First-principles data

* orthorhombic YCu3S3(121) surface in Pnma: DFT (r2SCAN) surface energy σ 0.56 J/m2
* Mn2Ti2F15 in P21, (101) surface: r2SCAN+U+rVV10 surface energy σ 0.18 J/m2
* cubic TaNbRe2(110) surface in Fm-3m: DFT (PBEsol) surface energy σ 3.34 J/m2
* trigonal IrPt3Sb4(10-10) surface in P-3m1: DFT (r2SCAN) surface energy σ 0.69 J/m2
* orthorhombic GeSi(011) surface in Pnma: r2SCAN+rVV10 surface energy σ 1.28 J/m2
* rhombohedral Ba4Ag3Si20(10-10) surface in R3c: DFT (r2SCAN) surface energy σ 0.89 J/m2
* monoclinic Ti5Al7(001) surface in C2/m: DFT (r2SCAN) surface energy σ 1.44 J/m2
* tetragonal Er4WN4(001) surface in P4/nmm: DFT (r2SCAN) surface energy σ 1.26 J/m2
* triclinic ZrGe8Si3Se24(122) surface in P1: r2SCAN+rVV10 surface energy σ 0.55 J/m2
* double perovskite barium calcium tungsten oxide(210) surface in Fm-3m: DFT (r2SCAN) surface energy σ 1.18 J/m2
* orthorhombic BaCu3Al2(110) surface in Cmmm: DFT (r2SCAN) surface energy σ 0.83 J/m2
* SrCu9Si4 in I4/mcm, (111) surface: DFT (r2SCAN) surface energy σ 1.51 J/m2
* triclinic (C16H17ONSe)(C16H17O2N) in P1, (10-1)-oriented surface: r2SCAN+D4 surface energy σ 0.12 J/m2
* trigonal Ti2Ir3Al(11-20) surface in P-3m1: DFT (r2SCAN) surface energy σ 1.52 J/m2
* tetragonal Mg2Zr3N5(110) surface in I4/mmm: DFT (r2SCAN) surface energy σ 1.37 J/m2
* CuPd(HCO3)(NO3)3 in P21, (110) surface: r2SCAN+U+rVV10 (remark: perhaps lowered by a distortion) surface energy σ 0.31 J/m2